Q: What does LAK on r2SCAN geometries give for ZnO (P63mc) at a doping level of 1.2×10²¹ cm⁻³ (2.78% substitution of Zn by Ti) (neutral dopants in a periodic supercell, undoped r2SCAN lattice parameters, without SOC) (remark: not checked against measurements)?
A: The mean energy of the lowest Ti d level in the conduction band (above the valence band edge) is 3.11 eV, the bottom of the lowest Ti d level in the conduction band (above the valence band edge) is 3.04 eV, the top of the lowest Ti d level in the conduction band (above the valence band edge) is 3.13 eV, the filling of the lowest Ti d level in the conduction band is 1 % and the share on Ti of the lowest Ti d level in the conduction band is 74 %.